DFT results

| Formula | Symmetry | Case | Theory | Result |
|---|---|---|---|---|
| La4BiPdSe3 | R3m, #160 | - | r2SCAN+rVV10 | magnetic moment 0.00 μB per atom |
| Mn3BeSi4 | P4/mmm, #123 | - | PBEsol | logarithmic mean energy of the phonons that couple 26.2 meV; London penetration depth without defects 83 nm; coherence length without defects 2274 nm; product of λ and the phonons' mean square energy 327 meV² |
| ScIn2S4 | Imma, #74 | - | r2SCAN+rVV10 | formation energy -1.19 eV per atom |
| Sr2TeF2 | I4/mmm, #139 | - | HSE06 | calculated band gap 3.12 eV |
| wurtzite BAs | P63mc | - | HSE06+D3 | magnetic moment 0.00 μB per atom |
| Ba3CeTe7 | Imm2, #44 | - | HSE06 | calculated least direct gap 0.85 eV |
| S | P3221, #154 | - | r2SCAN, with a whole hole | cross-section at the first peak of the S K edge with a whole hole 0.434 Mb; first peak of the S K edge with a whole hole 2472.0 eV; first inflection of the S K edge with a whole hole 2471.5 eV; tallest peak of the S K edge with a whole hole 2472.0 eV |
| WMo3Re4 | Pm, #6 | - | r2SCAN | shear modulus 134 GPa; Young's modulus 353 GPa |
| CrBO3 | R-3c, #167 | temperature: 300, grain: 20 | Boltzmann equation in r2SCAN+U | mean width of the phonons, as a share of their frequency, at 300 K by the Boltzmann equation in r2SCAN+U 0.53 %; share of the lattice thermal conductivity that is tunnelling between modes at 300 K by the Boltzmann equation in r2SCAN+U 0.71 % |
| Mn4Fe3 | P6/mmm, #191 | - | r2SCAN | formation energy 0.07 eV per atom |
| Na2NiTiO4 | P2/c, #13 | - | r2SCAN+U | magnetic moment 0.00 μB per atom |
| Co20Zn3B6 | Fm-3m, #225 | - | r2SCAN | density 8.42 g/cm³; energy above competing phases 63 meV/atom; cohesive energy 4.73 eV/atom; states at Fermi level 0.95 per eV per atom |